Calculated properties

Hg₃ZnSTe₃ (space group R3m) was studied in PBE0-1/3, where its theoretical electronic band gap equals 1.1 eV. In₂Ga₃As₂Bi₃ (space group Imm2) ((001) plane strained biaxially by +0.75%) was studied in SOGGA, where its DOS near E_F (about ±0.2 eV) equals 0.114 states/eV per atom. 2H-WSe2 (space group P63/mmc) (+3.38% shear strain between [1-100] and [11-20]) was studied in rev-vdW-DF2 (remark: doubtful), where its CBM effective mass equals 0.49 mₑ. Within AM05, nickel monogermanide (NiGe) (space group P6₃/mmc) is found to have a DOS near E_F (about ±0.2 eV) of 0.473 states/eV per atom and a Fermi velocity averaged over the Fermi surface of 6.805 10⁵ m/s. Within DD-r²SCANH, AuS₂Cl (space group C222₁) (uniaxial strain ∥ [100]: +1%, transverse dimensions constant) is found to have an energy at which optical absorption first reaches 10 per micrometre of 2.252 eV, a R(589 nm) of 33.50 %, an optical constant n at 589 nm of 3.744, an optical extinction coefficient at a wavelength of 589 nm of 0.120, an optical constant n at 193 nm of 2.247 and an optical extinction coefficient at a wavelength of 193 nm of 0.981. La₂S₂Te (space group P3̄m1) was studied in r2SCAN, where its arithmetic mean of the Voigt and Reuss shear moduli equals 24.51 GPa, its isotropic Young's modulus in the Voigt–Reuss–Hill (VRH) scheme equals 64.33 GPa, its elastic modulus C11 equals 88.57 GPa, its elastic modulus C12 equals 50.73 GPa and its elastic modulus C13 equals 40.19 GPa. Within PBEsol, HfPd₉Ga₂ (space group P4/mmm) is found to have a bulk modulus B of 191 GPa. FeCoNi₆ (space group Cmcm) was studied in PBEsol, where its theoretical electronic band gap equals 0.0 eV. Fe5Si (space group P-62m) (+1% biaxial strain in the (0001) plane) was studied in OFR2, where its mean atomic volume equals 10 A^3/atom. Within PBEsol, Hf₂CoIn (space group P4/mmm) is found to have a formation energy of -0.3 eV atom⁻¹. Within PBEsol, UPd2Ge2 (space group I4/mmm) is found to have a bulk modulus B of 144 GPa. Within LDA, CaSeO4 (space group I41/a) is found to have a CBM effective mass of 0.57 mₑ. rock salt hafnium(III) nitride was studied in LAK, where its DOS near E_F (about ±0.2 eV) equals 0.301 states/eV per atom and its Fermi velocity averaged over the Fermi surface equals 10.91 10⁵ m/s. TeAs₂ (space group P3̄m1) was studied in rev-vdW-DF2, where its mean atomic volume equals 25 A^3/atom. Within optPBE-vdW, TiWCo5RuAl4 (space group Pmmm) (remark: doubtful: it includes the strain energy of another functional's geometry) is found to have a formation energy of -0.4 eV atom⁻¹. Within PET-OMat-S (machine-learned potential), NbPSe (space group P4/nmm) is found to have a wavenumber of the lowest-lying optical phonon at the Brillouin zone centre (negative if imaginary) of 68.96 1/cm.